Relaxed structures from a DFT study of interstitial Cl near the interface of amorphous HfO2 on amorphous InGaZn4O7

They can include metastable forms and reference structures, such as a clean host or a free molecule. Learned potentials proposed many of the starting structures, and made any amorphous part.

A periodic cell (ClGa22Hf80In22O314Zn88, charge +1), relaxed in HSE06:
527
Lattice="11 11 0 -11 11 0 0 0 26.5684" pbc="T T T"
O -6.631 8.591 0.1
O 4.633 8.567 0.119
O 7.449 8.805 0.103
Zn 6.824 6.949 0.357
O 2.973 6.564 0.595
O -0.024 7.129 0.567
O 2.859 17.503 0.63
O -0.252 18.228 0.556
In 1.518 2.549 0.832
In 1.485 13.653 0.75
O -4.25 8.942 0.917
O -1.278 9.51 0.922
Zn 0.137 10.844 0.995
Zn -3.673 7.08 1.127
O 1.923 9.999 1.134
Zn -10.888 10.893 1.089
O -1.308 20.617 1.115
O -4.947 16.381 1.2
O -4.869 5.524 1.347
Zn 6.079 12.777 1.299
O 1.38 4.518 1.427
Zn -8.17 8.401 1.395
Zn 2.952 8.419 1.377
O -9.166 10.006 1.423
Zn -5.074 12.731 1.393
O 1.203 15.569 1.386
O 5.441 10.786 1.462
O -5.866 10.938 1.514
Zn 3.449 11.219 1.467
In 7.832 10.445 1.587
In -3.037 10.477 1.572
Zn 4.375 6.017 1.933
Zn 4.38 17.086 1.921
O -0.081 1.674 2.039
O -0.068 12.602 1.999
Zn -0.822 7.92 2.197
Zn -7.697 11.069 2.156
O 7.884 12.415 2.236
O -3.126 12.391 2.296
O 2.725 12.86 2.261
Zn -0.759 19.066 2.263
Zn -5.489 9.136 2.504
O -8.343 12.888 2.46
O -5.518 14.138 2.614
O -2.484 17.936 2.608
O -2.096 4.125 2.711
Zn -4.081 4.36 2.718
O 5.548 14.045 2.661
O -2.073 15.078 2.708
Zn -4.046 15.334 2.65
Ga -1.68 2.366 2.768
O -2.562 7.244 2.792
Ga -1.647 13.321 2.768
O -6.827 7.822 2.864
O 4.214 7.802 2.881
Zn 5.241 9.405 2.919
Cl 6.949 7.363 2.959
Zn 1.496 16.17 3.144
Zn 1.49 5.176 3.19
O 3.493 5.4 3.586
O -3.978 9.938 3.579
Zn 1.102 12.762 3.616
In 3.788 14.185 3.631
O 3.474 16.391 3.553
Zn 1.019 1.88 3.717
O 0.143 6.511 3.672
O 7.066 10.075 3.658
In -7.216 14.205 3.716
O 0.1 17.494 3.663
O -0.713 9.177 3.929
O -7.046 10.6 4.021
O 4.095 10.619 4.001
O -0.778 20.13 4.018
In -1.948 5.712 4.132
In -1.868 16.574 4.203
O 1.771 14.477 4.318
O 1.761 3.547 4.42
Zn -2.792 8.68 4.435
Zn -5.238 11.206 4.411
Zn 5.847 11.451 4.444
O -1.036 1.873 4.516
O -0.993 12.859 4.507
O -3.91 4.91 4.629
O 2.217 8.381 4.565
O -3.853 15.855 4.62
Ga 3.597 18.013 4.604
O 2.166 19.349 4.589
Ga 3.592 6.995 4.652
Zn -0.868 10.944 4.714
Ga 0.435 7.965 4.778
Zn 10.207 10.957 4.754
Ga 0.401 18.904 4.826
Zn 8.202 8.982 4.879
O 1.365 11.32 5.046
Ga 2.811 10.05 5.126
O -9.728 11.313 5.102
O -5.971 13.078 5.055
O 4.988 13.147 5.107
Ga -8.273 10.019 5.179
Zn -4.595 14.345 5.486
Zn 6.365 14.42 5.529
O -2.652 18.199 5.638
O -2.705 7.205 5.68
O -5.96 7.399 5.682
O 5.078 7.407 5.676
Zn 1.067 4.705 5.881
O -0.937 4.974 5.859
Zn 1.129 15.617 5.85
O -0.892 15.92 5.92
Zn -1.412 3.077 6.099
Zn -4.469 6.185 6.084
O -2.111 10.409 6.101
Zn -1.381 14.004 6.125
Zn -4.457 17.145 6.059
O 2.435 6.109 6.183
O 8.916 10.402 6.154
O 2.419 17.065 6.163
O -5.008 10.837 6.402
O 6.041 10.874 6.409
O 0.122 7.939 6.583
Ga 1.24 12.33 6.613
O 0.12 18.91 6.627
Ga 1.207 1.376 6.651
O -3.203 13.409 6.741
O 7.791 13.438 6.744
Zn -5.691 8.957 6.821
Zn 5.308 8.975 6.833
Zn -6.313 12.324 6.785
Zn 4.703 12.328 6.825
O 0.505 3.029 6.912
O -7.739 9.488 6.902
O 3.308 9.522 6.871
Ga -3.327 11.495 6.941
O 0.547 13.984 6.898
O -5.615 15.519 6.874
O 5.386 15.554 6.927
Ga 7.7 11.543 6.984
In -1.523 6.58 7.324
Zn -0.808 9.576 7.344
O -8.136 12.121 7.4
O 2.882 12.127 7.414
In -1.521 17.572 7.352
Zn -0.702 20.575 7.447
Zn 3.742 5.336 7.467
Zn 2.02 7.705 7.547
Zn 3.723 16.349 7.466
Zn 2.018 18.699 7.555
O 0.065 0.377 7.695
O 0.119 11.316 7.669
O -3.341 5.551 8.007
O -3.36 16.56 7.974
O -4.732 8.339 8.42
O 6.295 8.358 8.411
In -4.409 14.691 8.427
Ga -8.325 10.478 8.494
Ga 2.694 10.479 8.487
O -5.755 13.051 8.518
O 5.26 13.06 8.547
In 6.592 14.708 8.459
Zn 0.654 3.915 8.713
O -0.296 5.601 8.722
O -1.624 8.419 8.729
O -3.32 11.263 8.749
Zn 0.662 14.907 8.694
O -0.302 16.584 8.741
O 3.5 6.909 8.756
O 1.471 9.133 8.847
O 7.711 11.285 8.778
O 3.459 17.916 8.766
O -1.621 19.409 8.754
O 1.386 20.173 8.819
O 2.622 4.182 8.896
O 2.619 15.181 8.908
Zn -7.671 13.39 9.215
Zn 3.324 13.389 9.223
Ga 0.256 0.958 9.444
Ga 0.262 11.948 9.407
In -4.237 6.515 9.613
O -6.815 10.256 9.635
O 4.203 10.266 9.634
Zn -5.254 11.542 9.612
Zn 5.753 11.552 9.642
In -4.236 17.511 9.604
Zn -6.424 8.319 9.675
Zn 4.582 8.328 9.667
O -0.299 2.629 9.815
In -3.305 9.372 9.824
In 7.703 9.372 9.833
O -8.943 11.82 9.822
O 2.057 11.816 9.82
O -0.299 13.617 9.786
O -5.629 15.957 10.033
O 5.363 15.97 10.062
In -0.097 8.98 10.252
In -0.092 19.975 10.32
In 3.313 5.572 10.413
O -0.887 10.929 10.359
O 10.12 10.923 10.387
Zn -2.729 12.374 10.429
Zn 8.269 12.392 10.447
O -3.621 14.153 10.398
O 7.367 14.161 10.423
In 3.303 16.57 10.425
Ga -0.7 5.957 10.453
Ga -0.696 16.944 10.469
O -2.538 6.141 10.867
O -4.761 8.065 10.927
O 6.228 8.057 10.916
O -2.541 17.129 10.869
O 0.528 7.181 11.026
O -4.083 11.035 11.101
O 6.929 11.03 11.114
O -6.934 13.148 11.051
O 4.056 13.156 11.063
O 0.533 18.164 11.058
Zn -5.427 14.394 11.353
Zn 5.56 14.404 11.377
O -2.012 8.911 11.484
In -7.657 11.038 11.548
In 3.329 11.043 11.548
O -2.017 19.903 11.501
Zn -2.54 4.303 11.622
O -7.246 7.337 11.575
O 3.743 7.326 11.586
Zn -2.541 15.286 11.628
O -0.522 4.594 11.702
Zn -0.228 13.64 11.745
O -0.522 15.579 11.713
Zn -0.233 2.655 11.773
O 1.572 9.921 11.949
O -9.413 9.906 11.956
O 2.429 4.732 12.135
Zn 2.027 8.057 12.093
Zn 2.048 19.043 12.126
Zn -1.527 10.654 12.248
O 2.425 15.745 12.158
Zn 9.449 10.665 12.254
O -1.903 12.625 12.298
O 9.091 12.636 12.307
Zn -8.249 13.73 12.408
Zn 2.742 13.738 12.419
Zn -2.713 7.428 12.511
Zn -2.704 18.411 12.523
Ga -5.815 8.027 12.583
Ga 5.179 8.027 12.575
O -6.249 9.824 12.62
O 4.744 9.824 12.605
O 1.033 1.893 12.976
Zn -4.572 10.821 12.957
Zn 6.405 10.831 12.962
O 1.022 12.899 12.976
Zn 0.599 5.481 13.065
Zn 0.592 16.483 13.081
O -5.836 15.016 13.186
O 5.142 15.018 13.212
O -4.465 7.037 13.407
O 6.533 7.03 13.4
O -2.809 4.121 13.536
O -7.281 11.989 13.459
O 3.717 11.987 13.465
O -2.791 15.119 13.552
O 1.434 7.167 13.699
Zn -9.938 10.891 13.715
Zn 1.048 10.895 13.701
O 1.46 18.16 13.731
Zn 3.509 4.997 13.78
O -4.432 12.636 13.819
O 6.554 12.641 13.824
Zn 3.484 15.999 13.825
Zn -4.499 5.112 13.945
O -1.458 6.683 13.853
O -0.801 9.991 13.907
Ga -2.705 13.291 13.874
Ga 8.278 13.299 13.88
O -1.437 17.681 13.868
O -0.782 20.992 13.885
Zn -4.481 16.1 13.952
Zn -0.259 8.126 14.306
O -3.82 9.592 14.299
O 7.181 9.592 14.281
Zn -0.232 19.135 14.305
O 2.942 3.188 14.439
O 2.923 14.181 14.443
O -0.06 4.293 14.612
O -6.495 8.15 14.631
O 4.508 8.159 14.62
Zn -6.919 10.284 14.588
Zn 4.07 10.287 14.585
O -0.059 15.308 14.646
Hf -6.181 13.229 14.691
Hf 4.805 13.233 14.707
O -8.788 9.747 14.919
O 2.197 9.742 14.881
Hf 1.107 2.695 15
Hf 1.09 13.687 15.011
O 9.325 12.538 15.184
O -1.673 12.559 15.204
Hf -1.74 5.26 15.297
Hf -1.716 16.285 15.345
Hf 2.565 7.726 15.369
Hf -2.247 10.299 15.419
Hf 8.757 10.324 15.382
Hf 2.587 18.724 15.416
O 3.052 5.762 15.484
Hf -4.482 7.845 15.525
Hf 6.516 7.851 15.5
O 3.048 16.757 15.542
O -3.752 5.892 15.595
O 0.958 11.84 15.594
O -10.021 11.857 15.609
O -3.732 16.907 15.601
O -6.229 11.686 16.014
O 4.772 11.677 16.018
O -5.921 14.786 16.037
O 0.633 7.925 16.109
O -2.538 8.337 16.132
O 5.04 14.766 16.076
O 0.643 18.926 16.123
O -2.519 19.342 16.098
O -2.829 3.751 16.196
O -2.81 14.785 16.232
O -3.453 11.457 16.569
O 7.551 11.451 16.557
O -0.728 20.989 16.618
O -0.748 9.964 16.684
O 1.798 3.303 16.823
O 1.797 14.282 16.828
Hf 1.308 10.249 16.857
Hf -9.677 10.271 16.88
O -5.606 6.581 17.018
O 5.365 6.565 16.977
O -5.16 9.105 16.988
O 5.859 9.098 16.978
O -1.218 6 17.068
O 2.903 8.753 17.133
O -1.183 17.026 17.146
Hf 3.336 4.633 17.168
O -8.096 8.733 17.195
Hf -2.267 13.082 17.218
Hf 8.733 13.079 17.213
Hf 3.35 15.601 17.21
Hf -4.437 15.704 17.342
Hf -4.413 4.713 17.365
Hf -0.891 19.039 17.45
Hf -0.866 7.97 17.495
Hf -5.168 11.056 17.67
Hf 5.847 11.064 17.671
O -0.772 3.493 18.043
Hf 4.458 7.926 18.138
O -9.068 11.686 18.108
O 1.916 11.662 18.091
O -0.763 14.487 18.058
Hf -6.518 7.904 18.207
O -0.871 1.011 18.306
O 2.945 6.232 18.346
O -0.879 12.011 18.309
O 7.228 13.838 18.306
O -3.778 13.851 18.311
O 3.013 17.218 18.413
Hf 0.87 2.282 18.525
Hf 0.883 13.264 18.532
O -6.146 15.248 18.494
O 4.894 15.269 18.532
O 0.445 9.27 18.638
O 0.349 20.354 18.647
O -3.323 5.793 18.717
O -3.346 16.82 18.731
O -2.216 8.639 18.948
O 4.693 9.88 18.947
O -2.26 19.663 18.873
O -6.298 9.871 18.971
O -3.561 11.251 19.033
O 7.462 11.253 19.026
O 2.278 3.8 19.208
Hf -1.449 5.102 19.161
O 0.16 6.682 19.202
O -5.947 12.477 19.206
O 5.09 12.48 19.217
O 2.323 14.79 19.19
Hf -1.46 16.076 19.18
O 0.332 17.824 19.368
Hf -1.696 10.597 19.59
Hf 9.329 10.589 19.593
O 5.568 7.358 19.769
O -5.382 7.435 19.882
Hf 1.774 5.674 20.079
Hf -6.865 14.205 20.074
Hf 4.181 14.227 20.119
Hf 1.847 16.641 20.135
Hf -3.371 18.594 20.156
Hf -3.346 7.696 20.333
Hf -3.838 12.968 20.297
Hf 7.19 12.981 20.294
O -2.367 3.604 20.359
Hf 1.085 8.878 20.438
O -2.385 14.629 20.382
Hf 1.027 19.711 20.398
O 0.59 1.975 20.527
O 0.586 12.978 20.524
O 2.665 7.564 20.649
Hf -6.675 10.954 20.57
Hf 4.354 10.975 20.56
O -8.626 10.234 20.682
O 2.389 10.369 20.679
O -0.092 15.629 20.741
O 2.711 18.511 20.733
O -0.091 4.654 20.755
O -2.059 12.133 20.836
O -1.984 17.409 20.829
O -2.067 6.365 20.95
O 8.946 12.106 20.851
O -0.181 10.367 21.048
O -5.142 14.409 21.065
O 5.898 14.407 21.122
O -0.162 21.292 21.073
O 3.527 4.985 21.17
O -7.72 12.639 21.168
O 3.342 12.685 21.186
O -2.67 9.526 21.307
O 8.33 9.464 21.261
O 3.473 15.84 21.312
O -4.877 11.52 21.428
O 6.154 11.503 21.44
Hf -1.031 2.729 21.576
Hf 4.646 7.33 21.611
Hf -1.029 13.727 21.577
Hf -6.328 7.412 21.743
O 4.762 9.378 21.784
O -6.278 9.453 21.916
Hf -9.48 11.689 21.854
Hf 1.584 11.815 21.938
O 6.711 7.845 22.015
O -0.063 7.948 22.031
O -0.097 18.908 22.08
O -4.283 7.99 22.199
O 1.375 5.912 22.329
O 1.354 16.833 22.361
Hf -0.83 16.858 22.425
Hf -0.801 5.876 22.454
Hf 6.687 9.925 22.556
O 5.599 5.845 22.712
O -5.265 5.904 22.678
Hf -4.385 10.051 22.722
O -3.195 13.484 22.662
O 7.851 13.556 22.675
Hf -1.063 9.887 22.908
O 1.559 13.993 22.86
Hf -4.477 15.023 22.907
Hf -1.066 20.799 22.937
O -0.203 1.151 22.963
O 1.741 3.216 22.966
O 1.395 9.745 23.032
O -0.212 12.11 23.022
Hf 6.495 15.082 22.977
Hf 2.953 4.655 23.125
O -9.679 9.69 23.131
O -2.839 16.459 23.149
O -0.704 3.935 23.201
O -0.811 14.932 23.247
Hf 2.754 15.454 23.212
O 3.527 7.32 23.31
Hf 1.514 7.705 23.431
O 3.539 18.416 23.417
O -2.727 5.483 23.478
O 8.27 10.859 23.526
Hf 1.46 18.613 23.519
O -2.706 10.892 23.593
O -6.396 14.435 23.613
O 4.564 14.473 23.625
O -2.125 8.272 23.824
O 2.611 11.79 23.77
O -8.688 11.9 23.786
O -2.311 19.292 23.828
Hf -3.933 17.994 23.928
Hf -3.883 7.091 24.132
O -5.295 11.566 24.217
O 5.962 8.853 24.297
O 5.707 11.626 24.274
Hf 0.518 2.479 24.49
O 0.006 6.757 24.516
O -4.897 8.904 24.515
Hf 0.292 13.54 24.544
O -0.14 17.707 24.478
Hf 7.777 12.514 24.572
Hf -3.286 12.522 24.662
O 2.515 5.679 24.848
Hf -6.995 12.803 24.784
O 2.356 16.715 24.802
Zn -1.885 4.155 24.892
O -0.229 9.726 24.874
Hf 4.087 12.87 24.859
O -3.847 14.617 24.915
O -0.413 20.654 24.936
O 7.106 14.549 24.957
O -1.482 2.145 25.118
Hf -9.267 10.383 25.086
Hf 1.823 10.45 25.062
Zn -2.012 15.532 25.065
O 2.237 8.468 25.222
O -1.551 13.099 25.246
O -5.422 6.131 25.281
O 5.647 6.2 25.295
O 2.036 19.363 25.338
Hf 3.914 7.222 25.398
O 2.324 13.994 25.372
Hf -7.136 7.142 25.455
O 2.391 2.888 25.555
O -0.003 4.136 25.727
Hf -1.149 8.109 25.686
O -7.384 10.964 25.727
O -2.696 17.442 25.654
O -0.122 15.202 25.757
Hf -1.547 19.221 25.83
O -2.803 6.99 25.942
Hf 5.703 10.157 25.878
O 3.725 11.075 25.944
O 0.834 11.994 26.027
O 0.779 0.919 26.062
Hf -5.473 10.171 26.055
Zn -5.207 15.259 26.182
O -3.774 11.397 26.335
O 7.271 11.466 26.302
O -5.936 13.478 26.335
Zn 5.869 15.407 26.264
Hf 0.943 16.812 26.337
Hf 1.107 5.672 26.365
O 5.002 13.644 26.457
